Calculated properties

formula  symmetry  case  experiment  method  remark  result
triclinic Ca1 Mg1 Se4 Zn2  P1  -  -  MACE-MPA-0 (machine-learned potential)  -  transverse elastic wave velocity in the polycrystal 1.687 km s⁻¹; ΘD (elastic) 186.2 K
trigonal Al2 In1 N2 Sb1  P3m1  -  -  AM05  doubtful: it includes the strain energy of another functional's geometry  formation enthalpy -0.18 eV atom⁻¹
FePdMg2N  P4/mmm  -  -  HSE06  -  net spin moment 0.61 μ_B/atom
triclinic Cu4 Pb4 S1 Se4 Te1  P-1  -2.4% biaxial strain in the (100) plane  -  HSE06  -  computed direct gap Eg,dir 0.779 eV
triclinic C24H20ClNO2Se2  P-1  -  -  rVV10  -  density 1.696 g/cc; avg. NN distance rNN 1.203 angstrom; a 9.237 angstrom; unit cell dimension b 9.495 angstrom; c-axis length 13.32 angstrom; mean bond length between the Se site and its 2 nearest neighbours 1.930 angstrom
MgTlO6Br  P-31c  -  -  r2SCAN  -  density 6.487 g/cc; avg. NN distance rNN 1.878 angstrom; a 5.100 angstrom; c-axis length 9.197 angstrom
pyrite-type PbO2  Pa-3  +3% uniaxial strain along [111], other dimensions held  unstrained PbO2 (β, P42/mnm): optical gap 1.7 eV  HSE06  -  computed Eg 0.00 eV
tetragonal Ge9 Pb1  I-4m2  +1% biaxial strain in the (100) plane  -  MACE-MPA-0 (machine-learned potential)  -  cell volume per atom 25.3 Å³/atom